* InRuNbLi in F-43m: r²SCAN formation energy from the elements -0.2 eV atom⁻¹
* NiCuKO3 in P4122: a test of r²SCAN's magnetic order (no splitting calculated) mean altermagnetic spin-splitting energy calculated with the HSE06 hybrid functional 0.000 eV